Relaxed structures from a DFT study of these cases:
- tetrakis(dimethylamido)hafnium adsorbed on a full inhibitor layer of 3-hexyne (bound by hexyne + H* → C6H11*; 2.7 per nm²) on amorphous MoO3 with 4.1 OH per nm² (a model of molybdenum's native oxide)
- the reaction O-[C6H11]* + Hf(NMe2)4 → O-Hf(NMe2)3* + [C6H11]NMe2 (Hf(NMe2)4 = tetrakis(dimethylamido)hafnium) at a full inhibitor layer of 3-hexyne (bound by hexyne + H* → C6H11*; 2.7 per nm²) on amorphous MoO3 with 4.1 OH per nm² (a model of molybdenum's native oxide)
- the reaction Hf(NMe2)4 → Hf(NMe2)3* + NMe2* (Hf(NMe2)4 = tetrakis(dimethylamido)hafnium) at a full inhibitor layer of 3-hexyne (bound by hexyne + H* → C6H11*; 2.7 per nm²) on amorphous MoO3 with 4.1 OH per nm² (a model of molybdenum's native oxide)
- the reaction O-H* + Hf(NMe2)4 → O-Hf(NMe2)3* + HNMe2 (Hf(NMe2)4 = tetrakis(dimethylamido)hafnium) at a full inhibitor layer of 3-hexyne (bound by hexyne + H* → C6H11*; 2.7 per nm²) on amorphous MoO3 with 4.1 OH per nm² (a model of molybdenum's native oxide)
- tetrakis(dimethylamido)hafnium adsorbed on a full inhibitor layer of 3-hexyne (bound by hexyne + H* → C6H11*; 2.7 per nm²), less one molecule per cell, on amorphous MoO3 with 4.1 OH per nm² (a model of molybdenum's native oxide)
- the reaction O-H* + Hf(NMe2)4 → O-Hf(NMe2)3* + HNMe2 (Hf(NMe2)4 = tetrakis(dimethylamido)hafnium) at a full inhibitor layer of 3-hexyne (bound by hexyne + H* → C6H11*; 2.7 per nm²), less one molecule per cell, on amorphous MoO3 with 4.1 OH per nm² (a model of molybdenum's native oxide)
- the reaction Hf(NMe2)4 → Hf(NMe2)3* + NMe2* (Hf(NMe2)4 = tetrakis(dimethylamido)hafnium) at a full inhibitor layer of 3-hexyne (bound by hexyne + H* → C6H11*; 2.7 per nm²), less one molecule per cell, on amorphous MoO3 with 4.1 OH per nm² (a model of molybdenum's native oxide)
- the reaction O-[C6H11]* + Hf(NMe2)4 → O-Hf(NMe2)3* + [C6H11]NMe2 (Hf(NMe2)4 = tetrakis(dimethylamido)hafnium) at a full inhibitor layer of 3-hexyne (bound by hexyne + H* → C6H11*; 2.7 per nm²), less one molecule per cell, on amorphous MoO3 with 4.1 OH per nm² (a model of molybdenum's native oxide)

They can include metastable forms and reference structures, such as a clean host or a free molecule. Learned potentials proposed many of the starting structures, and made any amorphous part.

A slab (C32H70HfMo24N4O75), relaxed in r2SCAN+rVV10 with the first 43 atoms held:
206
Lattice="13 0 0 -6.5 11.2583 0 0 0 32.5" pbc="T T F"
O -2.151 4.494 6
O -0.95 9.185 7.229
O 8.567 1.091 7.396
Mo -2.117 4.834 7.626
O -1.539 6.527 7.747
O 6.435 5.624 7.984
O 9.152 5.327 8.115
O -0.499 4.087 8.322
O 10.257 3.019 8.43
O 5.813 8.746 8.506
O 2.169 2.164 8.592
O 3.189 4.625 8.637
Mo -1.074 8.255 8.609
O 0.763 7.199 8.722
Mo 8.963 1.84 8.828
O 2.924 8.847 8.979
O 7.749 3.328 9.081
Mo 7.602 5.463 9.164
O -2.623 8.65 9.317
O 4.824 2.537 9.488
Mo 2.947 3.269 9.6
O 0.022 9.267 9.84
O 9.829 0.616 9.915
O -0.38 1.605 9.937
O 7.693 7.056 9.885
Mo 1.635 8.255 9.87
Mo -0.291 3.282 9.985
O -5.095 9.765 10.029
O 7.378 1.193 10.089
Mo 6.277 8.704 10.109
O -2.503 11.09 10.23
Mo 6.331 2.698 10.397
O 1.331 3.843 10.587
O 6.424 4.612 10.554
O -1.199 6.78 10.633
O 5.244 7.024 10.683
O 5.21 9.742 10.908
Mo -3.538 9.984 10.949
O 9.081 5.018 10.977
O -1.529 3.874 11.064
O 2.178 7.141 11.236
O 3.85 4.557 11.278
O 2.118 9.838 11.312
O 3.025 2.049 11.464
Mo 9.015 0.259 11.626
O 9.058 2.453 11.727
Mo 4.893 5.77 11.884
O -2.695 8.604 11.99
O 5.969 2.44 12.055
Mo 9.648 4.05 12.309
Mo -1.504 7.237 12.253
O 7.265 8.266 12.332
O -4.087 10.88 12.363
O 10.319 0.21 12.665
O 0.161 7.752 12.771
O 7.525 0.509 12.861
O -2.153 5.771 12.949
O 0.807 1.933 13.03
O 6.118 5.103 13.036
Mo 2.701 1.675 13.133
O 3.917 6.687 13.083
Mo 1.954 7.088 13.205
O 11.08 3.144 13.526
O 4.555 0.757 13.613
O 8.566 4.423 13.619
O 1.486 5.598 13.828
O 3.229 3.067 13.914
Mo 6.269 1.198 13.983
Mo 7.157 8.407 14.057
Mo -0.533 2.314 14.289
O -1.839 8.017 14.458
O 2.21 8.207 14.481
O 5.845 9.526 14.47
O 6.538 2.884 14.63
O 6.871 6.803 14.763
O -4.336 8.946 14.825
O 2.166 0.693 14.934
Mo 6.614 4.793 14.894
H 2.886 9.594 14.964
H -2.222 10.708 15.009
O 11.926 0.882 15.143
O 3.357 10.403 15.307
O 6.557 0.287 15.369
O 0.202 3.321 15.423
O 5.133 4.935 15.646
O -2.459 10.34 15.881
H 2.379 5.723 16.018
Mo -2.581 8.237 15.987
Mo 4.967 10.26 16.19
O 7.767 4.826 16.259
O -3.394 6.702 16.279
Mo -4.335 11.029 16.458
O -2.039 4.352 16.628
H -0.126 5.752 16.706
H 0.787 9.772 16.724
O -6.064 10.587 16.668
O 4.848 8.698 16.801
C 0.635 6.498 16.927
C 2.045 6.012 17.019
O -1.1 8.07 17.037
C 0.249 7.769 17.105
H 2.122 8.716 17.139
H 5.902 2.93 17.286
Mo 9.492 4.845 17.308
H 7.438 7.381 17.311
H -0.508 2.036 17.402
H 2.716 6.805 17.356
C 1.093 8.965 17.396
O -3.824 9.244 17.427
H 1.578 3.96 17.542
O 2.497 0.886 17.673
O 4.541 11.25 17.682
H 7.566 1.088 17.799
H 5.115 1.425 17.765
H 3.225 4.449 17.937
C 2.185 4.784 17.921
O 8.833 3.192 17.96
H 5.258 6.268 18
C 5.762 2.232 18.111
C 7.529 7.797 18.31
C -0.943 1.958 18.392
H 6.563 5.199 18.519
C -4.603 8.792 18.492
C 7.103 1.677 18.597
C 11.274 0.9 18.652
H -0.415 3.939 18.794
O -3.224 5.657 18.77
C 5.884 5.988 18.849
C 1.023 9.442 18.845
H 5.244 2.765 18.913
H 1.876 5 18.947
C 8.065 2.753 18.997
H 1.657 10.319 18.976
H 0.004 9.714 19.13
H -2.434 10.396 19.308
H 6.935 1.005 19.441
C -0.632 3.038 19.369
C 6.656 7.193 19.372
H 1.372 8.67 19.531
H 5.24 5.562 19.619
H -4.91 10.549 19.627
H 1.45 2.493 19.684
H -1.137 7.344 19.675
H 5.948 7.941 19.746
C -4.399 9.583 19.745
H 4.263 9.65 19.705
H 9.528 0.572 19.81
H -0.797 5.624 19.759
C 10.615 0.544 19.946
H -1.511 3.264 19.982
H 0.508 6.782 20.019
C -2.937 9.838 20.1
C 8.237 3.27 20.222
C -0.55 6.588 20.214
H 3.269 6.682 20.176
H 7.268 6.895 20.233
C 0.562 2.723 20.276
H 8.959 4.078 20.325
H -2.4 8.901 20.253
C 4.536 10.417 20.434
H -4.908 9.061 20.558
H 5.617 10.367 20.586
H 10.854 1.307 20.688
H 0.351 1.86 20.912
H 0.786 3.58 20.916
H -2.868 10.425 21.018
C 3.244 7.047 21.216
H 2.837 8.062 21.201
H 6.714 2.167 21.25
H 3.199 4.386 21.269
H 4.046 10.174 21.378
C 7.522 2.869 21.468
H -2.912 6.803 21.461
H 6.232 4.609 21.591
H -2.349 5.138 21.585
N -0.814 6.592 21.639
H 4.291 7.116 21.557
H -0.411 9.772 21.78
H 1.149 10.619 21.823
C -2.16 6.162 21.946
H 8.219 2.342 22.135
N 2.455 6.195 22.082
C 6.971 4.092 22.205
C 3.066 4.895 22.237
H 7.772 4.802 22.426
C 0.404 10.081 22.436
H 4.061 4.968 22.703
H 2.454 4.245 22.869
Hf 0.728 6.926 22.915
H -2.335 6.184 23.025
H 6.498 3.809 23.147
N 0.983 8.933 23.089
H 0.004 10.807 23.161
H 2.883 9.82 23.426
H 0.027 4.306 23.503
C 2.082 9.289 23.964
H 2.535 8.391 24.407
C -0.006 4.618 24.557
N 0.292 6.032 24.683
H 1.76 9.932 24.796
H -1.015 4.377 24.926
H 0.71 3.99 25.107
C 0.203 6.495 26.047
H 0.421 7.564 26.1
H -0.804 6.338 26.464
H 0.911 5.97 26.705

A slab (C32H70HfMo24N4O75), relaxed in r2SCAN+rVV10 with the first 43 atoms held:
206
Lattice="13 0 0 -6.5 11.2583 0 0 0 32.5" pbc="T T F"
O -2.151 4.494 6
O -0.95 9.185 7.229
O 8.567 1.091 7.396
Mo -2.117 4.834 7.626
O -1.539 6.527 7.747
O 6.435 5.624 7.984
O 9.152 5.327 8.115
O -0.499 4.087 8.322
O 10.257 3.019 8.43
O 5.813 8.746 8.506
O 2.169 2.164 8.592
O 3.189 4.625 8.637
Mo -1.074 8.255 8.609
O 0.763 7.199 8.722
Mo 8.963 1.84 8.828
O 2.924 8.847 8.979
O 7.749 3.328 9.081
Mo 7.602 5.463 9.164
O -2.623 8.65 9.317
O 4.824 2.537 9.488
Mo 2.947 3.269 9.6
O 0.022 9.267 9.84
O 9.829 0.616 9.915
O -0.38 1.605 9.937
O 7.693 7.056 9.885
Mo 1.635 8.255 9.87
Mo -0.291 3.282 9.985
O -5.095 9.765 10.029
O 7.378 1.193 10.089
Mo 6.277 8.704 10.109
O -2.503 11.09 10.23
Mo 6.331 2.698 10.397
O 1.331 3.843 10.587
O 6.424 4.612 10.554
O -1.199 6.78 10.633
O 5.244 7.024 10.683
O 5.21 9.742 10.908
Mo -3.538 9.984 10.949
O 9.081 5.018 10.977
O -1.529 3.874 11.064
O 2.178 7.141 11.236
O 3.85 4.557 11.278
O 2.118 9.838 11.312
O 3.031 2.05 11.471
Mo 9.015 0.259 11.626
O 9.057 2.455 11.734
Mo 4.895 5.768 11.884
O -2.695 8.605 11.989
O 5.97 2.437 12.055
Mo 9.647 4.053 12.312
Mo -1.502 7.239 12.252
O 7.256 8.256 12.323
O -4.087 10.88 12.364
O 10.324 0.212 12.657
O 0.163 7.754 12.769
O 7.527 0.507 12.867
O -2.154 5.776 12.949
O 0.813 1.935 13.03
O 6.117 5.098 13.037
Mo 2.708 1.67 13.138
O 3.915 6.682 13.083
Mo 1.951 7.07 13.202
O 11.093 3.159 13.519
O 4.559 0.752 13.621
O 8.568 4.427 13.626
O 1.469 5.569 13.786
O 3.233 3.06 13.925
Mo 6.273 1.192 13.992
Mo 7.142 8.403 14.047
Mo -0.526 2.323 14.282
O 5.825 9.521 14.449
O -1.836 8.016 14.454
O 2.195 8.165 14.503
O 6.544 2.878 14.636
O 6.856 6.802 14.762
O -4.348 8.947 14.803
O 2.164 0.684 14.945
Mo 6.604 4.791 14.902
H 2.854 9.581 14.943
H -2.217 10.691 15.034
O 11.92 0.88 15.11
O 3.321 10.407 15.249
O 6.56 0.276 15.376
O 0.214 3.312 15.428
O 5.111 4.923 15.633
O -2.469 10.314 15.898
H 2.25 5.546 15.967
Mo -2.588 8.219 15.979
Mo 4.926 10.285 16.145
O -3.414 6.682 16.242
O 7.731 4.836 16.288
O -2.115 4.261 16.516
Mo -4.362 10.998 16.454
O -6.095 10.575 16.647
H -0.196 5.692 16.679
O 4.79 8.733 16.778
H 0.824 9.681 16.754
C 0.58 6.419 16.91
C 1.98 5.902 16.965
O -1.129 8.018 17.049
C 0.218 7.692 17.117
H 5.827 2.842 17.24
H 2.687 6.693 17.22
H 7.302 7.411 17.209
Mo 9.503 4.853 17.285
H 2.108 8.603 17.27
O -3.867 9.189 17.395
H -0.504 2.063 17.468
C 1.067 8.872 17.45
O 10.994 0.046 17.609
H 1.482 3.9 17.629
O 2.47 0.829 17.693
H 5.121 1.315 17.773
H 7.588 1.135 17.87
H 3.165 4.352 17.892
C 2.138 4.72 17.924
H 5.045 6.501 17.85
O 8.792 3.248 18.003
C 5.711 2.175 18.095
C 7.433 7.771 18.225
C -0.995 1.97 18.431
H 6.167 5.247 18.384
C -4.643 8.705 18.446
C 11.187 0.923 18.618
C 7.071 1.725 18.632
O -3.049 5.658 18.714
C 5.6 6.122 18.709
H 5.143 2.71 18.859
C 0.884 9.354 18.888
C 7.959 2.874 19.01
H -0.49 3.944 18.963
H 1.902 5 18.954
H -0.152 9.637 19.08
H 1.512 10.225 19.076
C 6.52 7.199 19.272
H -2.474 10.362 19.26
H 6.92 1.075 19.497
C -0.674 2.991 19.467
H 4.876 5.786 19.454
H 4.041 9.668 19.499
H 9.347 0.652 19.613
H 1.412 2.398 19.636
H 1.161 8.577 19.605
H 5.914 8.004 19.705
C -4.349 9.385 19.746
C 10.413 0.552 19.843
H -4.885 10.344 19.77
H -0.966 6.859 19.944
H -2.285 8.716 19.877
C -2.861 9.638 19.978
H -1.528 3.155 20.131
H 7.11 6.789 20.102
C 7.997 3.509 20.193
C 0.56 2.598 20.288
H 8.676 4.355 20.288
C 4.195 10.382 20.311
H 0.673 6.414 20.44
H -4.768 8.774 20.548
H 10.626 1.269 20.637
H 5.226 10.279 20.659
H -0.702 5.368 20.843
C -0.375 6.415 20.757
H 0.361 1.692 20.865
H 0.835 3.396 20.98
H -2.693 10.034 20.981
H 3.522 10.106 21.124
H 6.474 2.369 21.169
H 5.774 4.776 21.33
C 7.206 3.144 21.404
H 2.921 5.048 21.429
H 4.456 7.082 21.383
H -0.148 10.324 21.449
H 7.773 0.127 21.49
H -2.619 7.431 21.782
C 6.501 4.351 22.024
N -0.537 7.122 22.013
C 0.577 10.799 22.112
H 7.879 2.711 22.156
H 7.218 5.135 22.275
C 2.638 5.373 22.443
C 4.102 7.277 22.406
C -1.897 7.019 22.502
H 1.605 5.043 22.61
N 2.751 6.808 22.605
H 4.164 8.354 22.575
H -2.185 5.971 22.682
H 6.542 0.263 22.751
H 5.976 4.07 22.939
N 1.272 9.808 22.894
H 4.807 6.784 23.092
Hf 1.047 7.796 23.103
H 3.277 4.827 23.154
H 3.007 10.974 23.27
H -2.016 7.562 23.444
C 2.225 10.413 23.805
H 2.725 9.65 24.412
H 1.738 11.113 24.502
N 0.652 7.469 25.078
H -0.564 9.179 25.197
H 1.827 5.749 25.325
C -0.218 8.352 25.825
C 1.165 6.398 25.903
H -1.108 7.828 26.207
H 0.355 5.775 26.312
H 0.296 8.792 26.694
H 1.74 6.782 26.759

A slab (C32H70HfMo24N4O75), relaxed in r2SCAN+rVV10 with the first 43 atoms held:
206
Lattice="13 0 0 -6.5 11.2583 0 0 0 32.5" pbc="T T F"
O -2.151 4.494 6
O -0.95 9.185 7.229
O 8.567 1.091 7.396
Mo -2.117 4.834 7.626
O -1.539 6.527 7.747
O 6.435 5.624 7.984
O 9.152 5.327 8.115
O -0.499 4.087 8.322
O 10.257 3.019 8.43
O 5.813 8.746 8.506
O 2.169 2.164 8.592
O 3.189 4.625 8.637
Mo -1.074 8.255 8.609
O 0.763 7.199 8.722
Mo 8.963 1.84 8.828
O 2.924 8.847 8.979
O 7.749 3.328 9.081
Mo 7.602 5.463 9.164
O -2.623 8.65 9.317
O 4.824 2.537 9.488
Mo 2.947 3.269 9.6
O 0.022 9.267 9.84
O 9.829 0.616 9.915
O -0.38 1.605 9.937
O 7.693 7.056 9.885
Mo 1.635 8.255 9.87
Mo -0.291 3.282 9.985
O -5.095 9.765 10.029
O 7.378 1.193 10.089
Mo 6.277 8.704 10.109
O -2.503 11.09 10.23
Mo 6.331 2.698 10.397
O 1.331 3.843 10.587
O 6.424 4.612 10.554
O -1.199 6.78 10.633
O 5.244 7.024 10.683
O 5.21 9.742 10.908
Mo -3.538 9.984 10.949
O 9.081 5.018 10.977
O -1.529 3.874 11.064
O 2.178 7.141 11.236
O 3.85 4.557 11.278
O 2.118 9.838 11.312
O 3.036 2.054 11.477
Mo 9.014 0.26 11.624
O 9.058 2.455 11.733
Mo 4.895 5.767 11.885
O -2.699 8.602 11.983
O 5.969 2.435 12.054
Mo 9.646 4.053 12.312
Mo -1.503 7.239 12.252
O 7.241 8.256 12.334
O -4.088 10.879 12.365
O 10.325 0.214 12.653
O 0.163 7.755 12.767
O 7.527 0.507 12.863
O -2.152 5.773 12.947
O 0.816 1.94 13.019
O 6.11 5.093 13.044
Mo 2.709 1.662 13.139
O 3.916 6.686 13.082
Mo 1.954 7.083 13.204
O 11.097 3.162 13.519
O 4.557 0.745 13.622
O 8.567 4.425 13.625
O 1.474 5.586 13.804
O 3.229 3.044 13.943
Mo 6.273 1.187 13.992
Mo 7.122 8.401 14.058
Mo -0.518 2.328 14.273
O -1.84 8.014 14.433
O 2.196 8.189 14.496
O 5.795 9.507 14.464
O 6.543 2.873 14.638
O 6.841 6.797 14.771
O -4.368 8.946 14.814
O 2.141 0.658 14.94
Mo 6.602 4.788 14.909
H 2.828 9.62 14.938
H -2.235 10.679 15.001
O 11.933 0.875 15.09
O 3.293 10.448 15.238
O 6.564 0.264 15.369
O 0.223 3.312 15.424
O 5.115 4.912 15.652
O -2.474 10.305 15.87
H 2.314 5.582 15.975
Mo -2.57 8.218 15.971
Mo 4.896 10.322 16.137
O -3.429 6.698 16.243
O 7.737 4.832 16.287
Mo -4.38 10.97 16.447
O -2.109 4.273 16.476
H -0.136 5.711 16.601
O 6.889 10.549 16.647
O 4.724 8.784 16.801
C 0.621 6.438 16.889
H 0.835 9.7 16.874
C 2.026 5.938 16.968
O -1.116 8.003 17.041
C 0.232 7.694 17.142
H 5.771 2.745 17.173
H 2.719 6.739 17.229
Mo 9.519 4.857 17.265
H 6.954 7.987 17.316
O -3.816 9.18 17.401
H -0.477 2.119 17.493
H 2.094 8.625 17.461
O 10.994 0.122 17.579
H 1.532 3.937 17.639
C 1.038 8.875 17.566
O 2.449 0.82 17.667
H 5.143 1.198 17.743
H 7.618 1.135 17.831
H 3.211 4.399 17.916
C 2.181 4.763 17.934
C 5.692 2.092 18.042
O 8.816 3.24 17.978
H 5.043 6.573 17.972
H 6.284 5.36 18.282
C 7.392 7.946 18.307
C -0.976 2.014 18.452
C -4.432 8.549 18.485
C 11.192 0.973 18.61
C 7.075 1.717 18.581
O -3.013 5.646 18.699
C 5.691 6.153 18.741
H 5.103 2.616 18.798
C 7.907 2.916 18.936
H -0.471 3.978 19.027
H 1.933 5.049 18.96
C 0.733 9.311 18.998
H -0.317 9.595 19.11
C 6.58 7.237 19.346
H 1.344 10.172 19.27
H 4.023 9.7 19.444
H -2.772 10.613 19.447
H 6.954 1.082 19.462
C -0.646 3.012 19.509
H 5.059 5.689 19.502
H -2.648 8.111 19.512
H 9.341 0.681 19.577
H 1.445 2.421 19.638
H 0.943 8.51 19.71
C -3.598 8.617 19.718
C 10.404 0.58 19.819
H 5.941 7.972 19.852
C 7.811 3.645 20.061
H 7.225 6.811 20.121
H -1.492 3.155 20.187
H 8.454 4.517 20.153
H -0.941 6.743 20.217
C -3.324 10.044 20.196
C 0.601 2.605 20.304
C 4.186 10.403 20.264
H -4.253 10.582 20.397
H -4.091 8.039 20.501
H 10.607 1.284 20.628
H 0.683 6.193 20.648
H 5.22 10.294 20.598
H 0.413 1.685 20.864
H 0.881 3.389 21.011
C -0.331 6.333 21.034
H 6.372 2.415 21.059
H -2.731 10.028 21.112
H 3.52 10.116 21.081
C 6.904 3.357 21.209
H 6.132 4.138 21.26
H -0.745 5.339 21.265
H 4.593 6.982 21.327
H 7.827 0.185 21.52
H 3.014 5.031 21.545
H -0.043 10.318 21.578
H -2.351 7.783 22.055
N -0.326 7.19 22.201
C 0.701 10.831 22.19
C 4.317 7.248 22.356
H 8.398 2.526 22.55
C 7.659 3.329 22.54
H 4.424 8.329 22.459
C 2.807 5.397 22.563
H 8.187 4.271 22.704
N 2.97 6.834 22.666
H 1.779 5.1 22.808
C -1.652 7.327 22.768
H 6.676 0.276 22.857
N 1.491 9.879 22.933
H 5.052 6.769 23.023
H -2.074 6.352 23.059
Hf 1.308 7.867 23.208
H 3.195 11.123 23.181
H 3.476 4.858 23.251
H 6.976 3.174 23.376
H -1.633 7.955 23.664
C 2.471 10.541 23.773
H 3.041 9.811 24.361
H 2 11.234 24.486
N 1.002 7.617 25.212
H -0.188 9.346 25.333
H 2.169 5.892 25.469
C 1.534 6.565 26.049
C 0.173 8.531 25.968
H -0.707 8.029 26.4
H 0.735 5.963 26.507
H 0.727 8.987 26.803
H 2.143 6.969 26.872

A slab (C24H46Mo24O75), relaxed in r2SCAN+rVV10 with the first 43 atoms held:
169
Lattice="13 0 0 -6.5 11.2583 0 0 0 30" pbc="T T F"
O -2.151 4.494 6
O -0.95 9.185 7.229
O 8.567 1.091 7.396
Mo -2.117 4.834 7.626
O -1.539 6.527 7.747
O 6.435 5.624 7.984
O 9.152 5.327 8.115
O -0.499 4.087 8.322
O 10.257 3.019 8.43
O 5.813 8.746 8.506
O 2.169 2.164 8.592
O 3.189 4.625 8.637
Mo -1.074 8.255 8.609
O 0.763 7.199 8.722
Mo 8.963 1.84 8.828
O 2.924 8.847 8.979
O 7.749 3.328 9.081
Mo 7.602 5.463 9.164
O -2.623 8.65 9.317
O 4.824 2.537 9.488
Mo 2.947 3.269 9.6
O 0.022 9.267 9.84
O 9.829 0.616 9.915
O -0.38 1.605 9.937
O 7.693 7.056 9.885
Mo 1.635 8.255 9.87
Mo -0.291 3.282 9.985
O -5.095 9.765 10.029
O 7.378 1.193 10.089
Mo 6.277 8.704 10.109
O -2.503 11.09 10.23
Mo 6.331 2.698 10.397
O 1.331 3.843 10.587
O 6.424 4.612 10.554
O -1.199 6.78 10.633
O 5.244 7.024 10.683
O 5.21 9.742 10.908
Mo -3.538 9.984 10.949
O 9.081 5.018 10.977
O -1.529 3.874 11.064
O 2.178 7.141 11.236
O 3.85 4.557 11.278
O 2.118 9.838 11.312
O 3.015 2.058 11.501
Mo 9.017 0.259 11.623
O 9.053 2.455 11.727
Mo 4.894 5.769 11.888
O -2.714 8.588 11.966
O 5.966 2.437 12.055
Mo -1.503 7.237 12.25
Mo 9.642 4.051 12.311
O 7.235 8.268 12.346
O -4.083 10.881 12.37
O 10.315 0.212 12.669
O 0.168 7.756 12.748
O 7.519 0.509 12.841
O 6.113 5.107 13.042
O -2.143 5.766 12.951
O 0.819 1.974 13.113
O 3.913 6.69 13.085
Mo 2.703 1.663 13.166
Mo 1.959 7.1 13.203
O 11.077 3.128 13.518
O 4.561 0.735 13.634
O 8.561 4.423 13.62
O 1.476 5.619 13.839
Mo 6.278 1.183 13.983
O 3.261 3.032 13.967
Mo 7.134 8.409 14.071
Mo -0.549 2.347 14.341
O -1.818 8.057 14.364
O 2.201 8.238 14.466
O 5.812 9.511 14.496
O 6.554 2.862 14.649
O 6.849 6.806 14.771
O -4.344 8.953 14.824
Mo 6.61 4.78 14.919
O 2.16 0.653 14.993
H 2.864 9.621 14.956
H -2.221 10.699 15.012
O 11.952 0.872 15.151
O 6.593 0.236 15.34
O 3.323 10.436 15.305
O 0.099 3.384 15.502
O 5.109 4.913 15.639
Mo -2.54 8.229 15.906
O -2.442 10.303 15.878
H 2.499 5.781 15.969
O -3.388 6.678 16.136
Mo 4.927 10.311 16.199
O 7.716 4.863 16.29
O 10.373 3.823 16.454
H 0.046 5.787 16.491
Mo -4.353 10.938 16.481
O 6.922 10.513 16.704
C 0.748 6.539 16.846
O 4.8 8.763 16.847
O -1.076 7.995 16.947
H 0.961 9.748 16.901
C 2.173 6.113 16.958
H 5.487 1.504 17.106
H 7.879 2.321 17.059
C 0.27 7.758 17.131
H 2.82 6.949 17.231
Mo 9.553 5.001 17.34
O -3.766 9.116 17.406
H 5.57 3.217 17.54
H 7.056 7.77 17.457
O 11.006 0.1 17.645
H 1.749 4.094 17.634
O 2.494 0.757 17.722
C 0.976 8.96 17.664
C 5.858 2.212 17.847
H 2.021 8.697 17.833
H -1.237 2.454 17.922
H 3.417 4.614 17.885
C 2.376 4.94 17.919
C 7.377 2.09 18.002
H 7.64 1.054 18.236
H 6.118 5.39 18.257
O -2.296 5.761 18.337
C 7.591 7.734 18.402
C -4.267 8.424 18.505
H 5.016 6.73 18.55
O 8.623 4.084 18.688
C 11.035 0.739 18.835
H 5.346 2 18.787
H -0.669 9.867 18.757
C 11.463 2.012 18.869
H 2.133 5.219 18.947
C 0.334 9.48 18.95
C 5.782 6.103 19.012
C 7.914 2.993 19.079
H -0.191 4.402 19.196
H 4.965 9.277 19.318
H -2.391 8.138 19.417
H 0.927 10.291 19.372
C 6.949 6.947 19.513
H -2.84 10.621 19.504
C -3.378 8.518 19.7
H 0.257 8.689 19.7
H 3.046 10.81 19.744
H 5.324 5.539 19.826
H 0.72 3.123 20.005
H 7.687 6.299 19.998
C 4.064 11.145 19.97
C -1.439 2.875 20.078
H 10.685 3.538 20.103
C -0.18 3.738 20.061
C 4.964 9.929 20.192
H 6.696 0.966 20.303
H 6.595 7.632 20.292
C -3.249 9.941 20.25
C 7.732 2.832 20.4
H 5.995 10.237 20.378
H -3.761 7.847 20.471
H -4.22 10.336 20.555
H 10.5 0.496 20.871
C 6.985 1.713 21.044
H 11.516 2.276 20.991
H -0.123 4.358 20.957
H 4.619 9.345 21.047
H 5.037 2.675 21.104
H 8.147 3.595 21.053
H -2.587 9.95 21.118
H 7.644 1.203 21.758
C 5.741 2.202 21.791
H 5.231 1.373 22.287
H 6.008 2.938 22.552
